r2SCAN+rVV10 gives As$_7$Hg$_8$MnP$_8$ in #8 (anion: P) a ΔE$_{hydrolysis}$ (to PH$_3$) of -0.48 eV per H₂O.